First-principles data

calcium indium gallium arsenide Ca3In4Ga2As6 (C2/m, monoclinic)
functional: r2SCAN
density: 5.05 g/cm³
energy above competing phases: 20 meV/atom
cohesive energy: 3.34 eV/atom

magnesium tantalum nitride Mg21Ta10N30 (Cm, monoclinic)
functional: r2SCAN
bulk modulus: 190 GPa

manganese molybdenum nitride MnMoN2 (P63/mmc, hexagonal)
functional: r2SCAN
density: 7.44 g/cm³
energy above competing phases: -56 meV/atom
cohesive energy: 5.25 eV/atom

B2 Mg1 O5 Sr1 (P21/c, monoclinic)
functional: r²SCAN+U, scaled to measurement
energy of Mn²⁺'s emission from r2SCAN+U: 1.56 eV

Mg2WPt9 intermetallic (P4/mmm, tetragonal), (113) face
functional: r2SCAN
adsorption energy of CO by r2SCAN: -2.25 eV

ScTiNi2Pt4 intermetallic (I4/mmm, tetragonal)
functional: r2SCAN
shear modulus: 107 GPa
Young's modulus: 277 GPa

Mg2PtGa (F-43m), (110) surface
functional: r2SCAN
surface energy: 0.72 J/m2

monoclinic Bi4Ti3O12
functional: r2SCAN
magnetic moment: 0.00 μB/atom

cesium carbide Cs5C16 (R-3m, rhombohedral)
functional: r²SCAN+rVV10
formation energy: -0.06 eV/atom

iron aluminum molybdenum oxide FeAl10Mo9O30 (P1, triclinic)
functional: r²SCAN+U
density: 4.68 g/cm³
energy above competing phases: 94 meV/atom

Ho6Ir5 intermetallic (Immm, orthorhombic)
functional: r2SCAN
density: 14.06 g/cm³
energy above competing phases: 12 meV/atom
states at Fermi level: 0.38 per eV per atom

Hf10Ta2Be4HgSi8Te4 (C2/m)
functional: r²SCAN+rVV10
density: 9.46 g/cm³
cohesive energy: 5.85 eV/atom
states at Fermi level: 0.263 per eV per atom

lead nickel sulfide Pb15NiS32 (I4, tetragonal), (103) face, NM calculation
functional: r2SCAN
surface energy: 0.35 J/m2

copper chromium oxide CuCr2O7 (C2/c, monoclinic)
functional: r²SCAN+U+rVV10
magnetic moment: 0.10 μB/atom

cubic perovskite SrSiO3
functional: G0W0 with the Bethe-Salpeter equation (from r²SCAN)
remark: estimated for the indirect exciton, with the direct one at 6.32 eV
calculated optical gap by G0W0 and the Bethe-Salpeter equation: 5.58 eV

vasilite (Pd16S7)
functional: PBEsol
bulk modulus: 162 GPa